DFT results

Formula	Space group	Theory	Result
Na4O4Ti	#2	r²SCAN	average Bader charge of Na 0.86 e; average Bader charge of Ti 2.15 e; average Bader charge of O -1.40 e
Br2Cl4IrRb2	#139	r²SCAN+rVV10	average Bader charge of Rb 0.87 e; average Bader charge of Ir 1.09 e; average Bader charge of Br -0.37 e; average Bader charge of Cl -0.52 e
Cl5Cs2ORe	#107	r²SCAN+rVV10	average Bader charge of Cs 0.88 e; average Bader charge of Re 2.10 e; average Bader charge of O -0.78 e; average Bader charge of Cl -0.62 e
PSbSc4Te2	#10	r²SCAN	average Bader charge of Sc 1.60 e; average Bader charge of Sb -1.68 e; average Bader charge of P -2.02 e; average Bader charge of Te -1.34 e
CsSe4SrV	#11	r²SCAN+rVV10	average Bader charge of Cs 0.82 e; average Bader charge of Sr 1.53 e; average Bader charge of V 1.42 e; average Bader charge of Se -0.94 e
Pt3Sn4Sr2Zn	#115	r²SCAN	average Bader charge of Sr 1.43 e; average Bader charge of Pt -1.38 e; average Bader charge of Zn -0.01 e; average Bader charge of Sn 0.32 e
InMg14Sc	#123	r²SCAN	average Bader charge of In -2.16 e
GeRh5Ta2	#55	r²SCAN	average Bader charge of Ta 1.57 e; average Bader charge of Rh -0.68 e; average Bader charge of Ge 0.26 e
La3N2Sn	#59	r²SCAN+rVV10	average Bader charge of La 1.66 e; average Bader charge of Sn -1.53 e; average Bader charge of N -1.72 e
AcCd	#221	r²SCAN	average Bader charge of Ac 1.24 e; average Bader charge of Cd -1.24 e
CaAg2GeSe4	I222	r²SCAN+rVV10	average Bader charge of Ag 0.31 e; average Bader charge of Ca 1.56 e; average Bader charge of Ge 1.02 e; average Bader charge of Se -0.80 e
BiMgSc2	#123	r²SCAN	average Bader charge of Sc 1.04 e; average Bader charge of Mg -0.14 e; average Bader charge of Bi -1.94 e
As2CuGd	#129	r²SCAN	average Bader charge of Gd 1.63 e; average Bader charge of Cu 0.12 e; average Bader charge of As -0.87 e
CaCoN2Sr	#12	r²SCAN	average Bader charge of Sr 1.42 e; average Bader charge of Ca 1.42 e; average Bader charge of Co 0.48 e; average Bader charge of N -1.66 e
MoO5SiSr	#15	r²SCAN+U	average Bader charge of Sr 1.66 e; average Bader charge of Mo 2.40 e; average Bader charge of Si 3.31 e; average Bader charge of O -1.47 e
YSc3Ag4	P4/mmm	r²SCAN	average Bader charge of Y 1.56 e; average Bader charge of Sc 1.55 e; average Bader charge of Ag -1.55 e
Ge12Pt19	#5	r²SCAN	average Bader charge of Pt -0.48 e; average Bader charge of Ge 0.76 e
F7Fe2Ra	#2	r²SCAN+U	average Bader charge of Ra 1.80 e; average Bader charge of Fe 1.86 e; average Bader charge of F -0.79 e
Ag5Co3F12	#189	r²SCAN+U	average Bader charge of Ag 0.83 e; average Bader charge of Co 1.65 e; average Bader charge of F -0.76 e
CSnTi2 MAX phase	-	r²SCAN	average Bader charge of Ti 1.50 e; average Bader charge of Sn -0.88 e; average Bader charge of C -2.11 e
CuGe2As3	Cc	r²SCAN	average Bader charge of Cu 0.21 e; average Bader charge of Ge 0.47 e; average Bader charge of As -0.38 e
CsPPbSe4	#11	r²SCAN+rVV10	average Bader charge of Cs 0.81 e; average Bader charge of Pb 1.04 e; average Bader charge of P 0.55 e; average Bader charge of Se -0.60 e
AuO2PdRb5	#123	r²SCAN+rVV10	average Bader charge of Rb 0.76 e; average Bader charge of Pd -0.29 e; average Bader charge of Au -0.87 e; average Bader charge of O -1.31 e
Cl8H2RbSb	#2	r²SCAN+rVV10	average Bader charge of Rb 0.90 e; average Bader charge of Sb 2.37 e; average Bader charge of H 0.37 e; average Bader charge of Cl -0.50 e